DFT results

ωB97M(2)//PBE0-D3(BJ) predicts that the gas-phase reaction [BMe2(NMe2)]2 → 2 BMe2(NMe2) (remark: not checked against measurements) has an enthalpy change of dissociation at 298 K of 52.1 kJ/mol.